Simulation summary

- (110)-oriented L12 Zr₃In surface: r²SCAN surface energy γ 1.86 J/m²
- (101)-oriented ZrSiSb surface (Pnma): r²SCAN surface energy γ 1.03 J/m²
- (0001)-oriented Ba₂CaB₂N₄ surface (R3̄m): r2SCAN+rVV10 (remark: may be polar) surface energy γ 1.21 J/m²
- (110)-oriented BeGeP₂ surface (Pna2₁): r²SCAN (remark: may be polar) surface energy γ 1.04 J/m²
- (010)-oriented Ag₂HgSiO₄ surface (Fmm2): r2SCAN+rVV10 surface energy γ 0.60 J/m²
- Ni₈In₄TaTe₈ (nickel indium tantalum telluride) (P6₃/mmc), (101̄1) surface, non-spin-polarized: r2SCAN+rVV10 surface energy γ 0.97 J/m²
- (001)-oriented intermetallic ZrGa₃ surface (I4/mmm): r²SCAN surface energy γ 1.19 J/m²
- (0001)-oriented intermetallic NbCuAg surface (P6̄m2): r²SCAN surface energy γ 1.92 J/m²
- (011̄2)-oriented Ga₃O₃N surface (R3̄m): r²SCAN surface energy γ 1.48 J/m²
- Os₄ZnAl₆Si (osmium zinc aluminum silicide) (P2), (001) surface: r²SCAN surface energy γ 2.44 J/m²
- (001)-oriented AcOCl surface (P4/nmm): r²SCAN surface energy γ 0.25 J/m²
- Mg3Ta4O12F2 (P21/c), (100) surface: r²SCAN surface energy γ 1.27 J/m²
- (111)-oriented SrLaMgTaO₆ surface (P2₁): r²SCAN surface energy γ 1.38 J/m²
- Mg₉MnO₁₀ (magnesium manganese oxide) (Cmmm), (010) surface: r2SCAN+U surface energy γ 1.03 J/m²
- (011̄2)-oriented hexagonal La₂O₃ surface (P3̄m1): r2SCAN+rVV10 surface energy γ 1.08 J/m²
- CoAlO₃ (cobalt aluminum oxide) (R32), (101̄7) surface, non-spin-polarized: r²SCAN (remark: may be polar) surface energy γ 2.59 J/m²
- (100)-oriented Zn₂Ge₃O₈ surface (P4₃32): r²SCAN surface energy γ 1.16 J/m²
- (011̄5)-oriented Sr₃(AsO₄)₂ surface (R3̄m): r²SCAN surface energy γ 0.75 J/m²
- Ag₂CuO₄ (silver copper oxide) (I4₁/a), (001) surface: r2SCAN+U+rVV10 surface energy γ 0.62 J/m²
- K₂HgTe (potassium mercury telluride) (P4/mmm), (001) surface: r²SCAN surface energy γ 0.24 J/m²
- Cs₆PtGa₄S₁₀ (cesium platinum gallium sulfide) (C2/m), (001) surface: r²SCAN surface energy γ 0.14 J/m²
- AcWN₃ (actinium tungsten nitride) (R3m), (101̄0) surface: r²SCAN (remark: may be polar) surface energy γ 1.48 J/m²
- (114)-oriented intermetallic Ca₅Pt₃ surface (I4/mcm): r²SCAN surface energy γ 0.72 J/m²
- Be4PoTe3 (Pmn21), (120) surface: r2SCAN+rVV10 surface energy γ 0.50 J/m²
- Sc₄TaC₄ (scandium tantalum carbide) (C2/m), (100) surface: PBEsol surface energy γ 1.36 J/m²
- Bi2O3 (C2), (10-1) surface: r²SCAN surface energy γ 0.31 J/m²
- TbNiP (terbium nickel phosphide) (P6₃/mmc), (0001) surface, non-spin-polarized: r²SCAN surface energy γ 1.91 J/m²
- (11̄1)-oriented Ag₇Hg₄AlSn₃TcTe₈Se₈ surface (P1): r2SCAN+rVV10 (remark: perhaps lowered by a distortion) surface energy γ 0.44 J/m²
- Cs2CaSnBr6 (P21/c), (21-1) surface: r2SCAN+rVV10 surface energy γ 0.27 J/m²
- (110)-oriented Cs₂Li₄SrGe₂₄P₂₄ surface (P4/m): r2SCAN+rVV10 (remark: perhaps lowered by a distortion) surface energy γ 0.39 J/m²
- LiCaB9 (C2/m), (100) surface: r²SCAN surface energy γ 2.11 J/m²
- Be2PCl (Pna21), (011) surface: r²SCAN surface energy γ 0.43 J/m²